Calculated properties

crystal, symmetry, theory, result
CaNPb2Sb, No. 123, BEEF-vdW, density of states within about 0.2 eV of the Fermi energy 0.349 states/eV per atom
Cd3Si2Y2, No. 12, r2SCAN, B_0 76 GPa